Computed values

## ordered MgSn0.5Ge0.5N2 (Pmn21, #31)
a search for surface states (r²SCAN) results
calculated intrusion of empty surface bands into the bulk gap: 0.00 eV
calculated intrusion of filled surface bands into the bulk gap: 0.15 eV
calculated portion of the bandgap spanned by surface states: 0.16 eV

## CaPt3O6 (Cmmm, #65)
a search for surface states (r²SCAN) results
calculated intrusion of empty surface bands into the bulk gap: 0.39 eV
calculated intrusion of filled surface bands into the bulk gap: 0.00 eV
calculated portion of the bandgap spanned by surface states: 0.31 eV

## Ag3PSe4 (Pmn21, #31)
a search for surface states (r²SCAN) results
calculated intrusion of empty surface bands into the bulk gap: 0.00 eV
calculated intrusion of filled surface bands into the bulk gap: 0.10 eV
calculated portion of the bandgap spanned by surface states: 0.10 eV

## ordered In1.75Ga0.25O3 (C2/c, #15)
a search for surface states (r²SCAN) results
remark: may differ on a face or cut of like energy
calculated intrusion of empty surface bands into the bulk gap: 0.00 eV
calculated intrusion of filled surface bands into the bulk gap: 0.33 eV
calculated portion of the bandgap spanned by surface states: 0.33 eV

## SrTi2O5 (Pnma, #62)
a search for surface states (r²SCAN) results
calculated intrusion of empty surface bands into the bulk gap: 0.03 eV
calculated intrusion of filled surface bands into the bulk gap: 0.22 eV
calculated portion of the bandgap spanned by surface states: 0.24 eV

## CuPt-ordered In0.5Ga0.5P (R3m, #160)
a search for surface states (r²SCAN+rVV10) results
remark: may differ on a face or cut of like energy
calculated intrusion of empty surface bands into the bulk gap: 0.00 eV
calculated intrusion of filled surface bands into the bulk gap: 0.00 eV
calculated portion of the bandgap spanned by surface states: 0.00 eV

## AgCdGaTe3 (Cm)
a search for surface states (r²SCAN+rVV10) results
remark: a narrow gap among heavy atoms, without spin-orbit coupling
calculated intrusion of empty surface bands into the bulk gap: 0.00 eV
calculated intrusion of filled surface bands into the bulk gap: 0.00 eV
calculated portion of the bandgap spanned by surface states: 0.00 eV

## alpha-Ga2O3
a search for surface states (r²SCAN) results
calculated intrusion of empty surface bands into the bulk gap: 0.00 eV
calculated intrusion of filled surface bands into the bulk gap: 0.01 eV
calculated portion of the bandgap spanned by surface states: 0.01 eV

## Ho3ScO6 (R-3, #148)
a search for surface states (r²SCAN) results
remark: may differ on a face or cut of like energy; 4f levels left out
calculated intrusion of empty surface bands into the bulk gap: 1.03 eV
calculated intrusion of filled surface bands into the bulk gap: 0.70 eV
calculated portion of the bandgap spanned by surface states: 1.73 eV

## InSiSe3 (P-31m, #162)
a search for surface states (r²SCAN+rVV10) results
calculated intrusion of empty surface bands into the bulk gap: 0.00 eV
calculated intrusion of filled surface bands into the bulk gap: 0.00 eV
calculated portion of the bandgap spanned by surface states: 0.00 eV

## Sr3La4O9 (Cc)
a search for surface states (r²SCAN) results
remark: a learned potential puts a cut that couldn't be used 0.19 J/m² lower
calculated intrusion of empty surface bands into the bulk gap: 1.67 eV
calculated intrusion of filled surface bands into the bulk gap: 0.32 eV
calculated portion of the bandgap spanned by surface states: 1.99 eV

## Sr2AuSb (Fm-3m, #225)
a search for surface states (r²SCAN) results
calculated intrusion of empty surface bands into the bulk gap: 0.00 eV
calculated intrusion of filled surface bands into the bulk gap: 0.06 eV
calculated portion of the bandgap spanned by surface states: 0.06 eV

## rock-salt BaTe (Fm-3m, #225)
a search for surface states (r²SCAN+rVV10) results
calculated intrusion of empty surface bands into the bulk gap: 0.00 eV
calculated intrusion of filled surface bands into the bulk gap: 0.05 eV
calculated portion of the bandgap spanned by surface states: 0.05 eV

## Cu2InGaTe4 (I-4)
a search for surface states (r²SCAN) results
remark: may differ on a face or cut of like energy
calculated intrusion of empty surface bands into the bulk gap: 0.00 eV
calculated intrusion of filled surface bands into the bulk gap: 0.00 eV
calculated portion of the bandgap spanned by surface states: 0.00 eV

## Ga3AlN4 (Pm)
a search for surface states (r²SCAN) results
remark: may differ on a face or cut of like energy
calculated intrusion of empty surface bands into the bulk gap: 0.31 eV
calculated intrusion of filled surface bands into the bulk gap: 0.18 eV
calculated portion of the bandgap spanned by surface states: 0.49 eV

## Cu2MgGeSe4 (I-42m, #121)
a search for surface states (r²SCAN) results
calculated intrusion of empty surface bands into the bulk gap: 0.00 eV
calculated intrusion of filled surface bands into the bulk gap: 0.00 eV
calculated portion of the bandgap spanned by surface states: 0.00 eV

## Sc6TeO12 (R-3)
a search for surface states (r²SCAN) results
calculated intrusion of empty surface bands into the bulk gap: 0.17 eV
calculated intrusion of filled surface bands into the bulk gap: 0.25 eV
calculated portion of the bandgap spanned by surface states: 0.42 eV

## Ag2HgSnTeS3 (Cm, #8)
a search for surface states (r²SCAN+rVV10) results
remark: a learned potential puts a cut that couldn't be used 0.06 J/m² lower; a narrow gap among heavy atoms, without spin-orbit coupling
calculated intrusion of empty surface bands into the bulk gap: 0.00 eV
calculated intrusion of filled surface bands into the bulk gap: 0.00 eV
calculated portion of the bandgap spanned by surface states: 0.00 eV

## ordered Cd0.75Zn0.25Te (I-42m, #121)
a search for surface states (r²SCAN) results
calculated intrusion of empty surface bands into the bulk gap: 0.00 eV
calculated intrusion of filled surface bands into the bulk gap: 0.00 eV
calculated portion of the bandgap spanned by surface states: 0.00 eV

## zinc-blende AlSb
a search for surface states (r²SCAN+rVV10) results
calculated intrusion of empty surface bands into the bulk gap: 0.55 eV
calculated intrusion of filled surface bands into the bulk gap: 0.00 eV
calculated portion of the bandgap spanned by surface states: 0.55 eV

## chalcopyrite CdSiAs2
a search for surface states (r²SCAN) results
remark: may differ on a face or cut of like energy
calculated intrusion of empty surface bands into the bulk gap: 0.22 eV
calculated intrusion of filled surface bands into the bulk gap: 0.00 eV
calculated portion of the bandgap spanned by surface states: 0.22 eV

## BaNd2ZnO5 (I4/mcm, #140)
a search for surface states (r²SCAN) results
remark: may differ on a face or cut of like energy; 4f levels left out
calculated intrusion of empty surface bands into the bulk gap: 0.00 eV
calculated intrusion of filled surface bands into the bulk gap: 0.00 eV
calculated portion of the bandgap spanned by surface states: 0.00 eV

## chalcopyrite CdSiP2
a search for surface states (r²SCAN) results
remark: may differ on a face or cut of like energy
calculated intrusion of empty surface bands into the bulk gap: 0.35 eV
calculated intrusion of filled surface bands into the bulk gap: 0.00 eV
calculated portion of the bandgap spanned by surface states: 0.35 eV

## BaCd2O3 (Pmmn, #59)
a search for surface states (r²SCAN) results
calculated intrusion of empty surface bands into the bulk gap: 0.00 eV
calculated intrusion of filled surface bands into the bulk gap: 0.00 eV
calculated portion of the bandgap spanned by surface states: 0.00 eV

## ordered AgGaSe1.5S0.5 (C2, #5)
a search for surface states (r²SCAN+rVV10) results
remark: may differ on a face or cut of like energy
calculated intrusion of empty surface bands into the bulk gap: 0.00 eV
calculated intrusion of filled surface bands into the bulk gap: 0.00 eV
calculated portion of the bandgap spanned by surface states: 0.00 eV

## LaCuOTe (P4/nmm, #129)
a search for surface states (r²SCAN+rVV10) results
calculated intrusion of empty surface bands into the bulk gap: 0.00 eV
calculated intrusion of filled surface bands into the bulk gap: 0.33 eV
calculated portion of the bandgap spanned by surface states: 0.33 eV

## zinc-blende InP
a search for surface states (r²SCAN+rVV10) results
calculated intrusion of empty surface bands into the bulk gap: 0.00 eV
calculated intrusion of filled surface bands into the bulk gap: 0.00 eV
calculated portion of the bandgap spanned by surface states: 0.00 eV

## ordered Mg0.25Cd0.75Se (P-43m, #215)
a search for surface states (r²SCAN+rVV10) results
calculated intrusion of empty surface bands into the bulk gap: 0.00 eV
calculated intrusion of filled surface bands into the bulk gap: 0.08 eV
calculated portion of the bandgap spanned by surface states: 0.08 eV

## half-Heusler ScPtSb
a search for surface states (r²SCAN) results
remark: may differ on a face or cut of like energy
calculated intrusion of empty surface bands into the bulk gap: 0.48 eV
calculated intrusion of filled surface bands into the bulk gap: 0.11 eV
calculated portion of the bandgap spanned by surface states: 0.58 eV

## Ag2HgSnSe3S (Cm, #8)
a search for surface states (r²SCAN+rVV10) results
remark: a learned potential puts a cut that couldn't be used 0.07 J/m² lower; a narrow gap among heavy atoms, without spin-orbit coupling
calculated intrusion of empty surface bands into the bulk gap: 0.00 eV
calculated intrusion of filled surface bands into the bulk gap: 0.09 eV
calculated portion of the bandgap spanned by surface states: 0.09 eV

## B1 BaO
a search for surface states (r²SCAN) results
calculated intrusion of empty surface bands into the bulk gap: 0.00 eV
calculated intrusion of filled surface bands into the bulk gap: 0.00 eV
calculated portion of the bandgap spanned by surface states: 0.00 eV

## thortveitite-type In2Si2O7
a search for surface states (r²SCAN) results
calculated intrusion of empty surface bands into the bulk gap: 0.35 eV
calculated intrusion of filled surface bands into the bulk gap: 0.28 eV
calculated portion of the bandgap spanned by surface states: 0.63 eV